[DFT (LDA)] SnSi4Ge5 (space group Imm2) (remark: doubtful: the gap is so narrow that the bands may be inverted): reciprocal of the direction-averaged inverse hole effective mass = 0.160 mₑ
[PET-OMAD-S (machine-learned potential)] clinoenstatite (magnesium metasilicate) (space group No. 14), +2.25% shear, axes [010] and [001]: E(ε) − E(0) = 1.223 meV atom⁻¹, shear stress = 1.679 GPa
[MACE-MPA-0 (machine-learned potential)] Fe7Pt8Ni (space group No. 65): B_0 = 204 GPa
[MACE-MPA-0 (machine-learned potential)] SrSc2TiO6 (space group No. 146): V/N = 12.6 A^3/atom
[PET-MAD-S 1.6 (machine-learned potential)] ordered Ga0.8Al0.2P (space group No. 119): ΔE_f = -0.56 eV atom⁻¹
[DFT (LDA)] ordered InSb0.25P0.75 (space group No. 215), +0.8% isotropic strain within the (001) plane: V/N = 27.1 A^3/atom
[DFT-PBEsol] ZrAgSi2 (space group No. 129), +3.6% shear, axes [110] and [001]: average nearest-neighbor distance ⟨d_NN⟩ = 2.655 Å, shortest Zr–X distance (X in the first shell) = 2.730 Å, d_max from Zr to its first coordination shell = 2.828 Å
[GFN1-xTB (tight binding)] GaAl5P6 (space group No. 8): V/N = 21.6 A^3/atom
[PBE+D3(BJ)] FeSe2 (iron diselenide) (space group No. 205): volumetric mass density = 7.613 g/cm³, average nearest-neighbor distance ⟨d_NN⟩ = 2.368 Å, lattice parameter a = 5.714 Å, smallest separation between any iron atom and another atom = 2.368 Å [observed: density = 7.34 g/cm³ (dzharkenite, pyrite type, from X-ray cell), a = 5.786 Å (pyrite, single crystal, FeSe2-x, x from 0 to 0.05, high-pressure synthesis)]
[DFT-PBEsol] Y2C3 (space group I-43d), +2.25% biaxial strain in the (001) plane: V/N = 14.0 A^3/atom
[DFT (LDA)] Cd2SiGeAs4 (space group I-4): calculated band-gap energy = 0.00 eV
[rSCAN] BaSrHf2O6 (space group Fm-3m): electron effective mass = 0.48 mₑ